DFT results

Task: estimate the HSE06@PBE result for P2S3 (Pnma).
Answer: calculated E_g 1.21 eV